First-principles data

Formula, Space group, System, Method, Result, measured
β-diboron trioxide, -, -, r2SCAN+rVV10, net moment 0.00 μB/atom, -
LN-type zinc tin trioxide, -, -, HSE06, calculated least direct gap 3.20 eV; calculated band gap with spin-orbit coupling 3.19 eV; density 6.87 g/cm³; energy above competing phases 42 meV/atom, band gap 3.4 eV
rhombohedral Bi2HgTe2Se2, "R-3m, #166", -, optB88-vdW, density 7.94 g/cm³, -
tetragonal Ba2HoTaO6 (barium holmium tantalate), "I4/m, #87", (0 0 1) surface plane, r2SCAN, surface energy 1.16 J/m2, -
B3 zinc monoxide, -, -, HSE06, calculated band gap 2.41 eV, band gap 3.27 eV (zinc blende)
orthorhombic LuVOs, "Imma, #74", -, r2SCAN, energy of formation -0.34 eV/atom, -
orthorhombic CaI3(SCN), "Pmn21, #31", -, r2SCAN, density 3.57 g/cm³; energy above competing phases 192 meV/atom; cohesive energy 3.64 eV/atom, -
orthorhombic YGaH, "Cmcm, #63", -, PBEsol, phonon-limited resistivity at 300 K along the best direction 19.18 μΩ cm; ratio of the highest to the lowest resistivity by direction 1.57; phonon-limited resistivity at 77 K by Ziman's formula 3.54 μΩ cm; rise of the phonon-limited resistivity with temperature at 300 K 0.40 % per K; Drude lifetime of the electrons at 300 K 10.1 fs; plasma energy in PBEsol 4.64 eV, -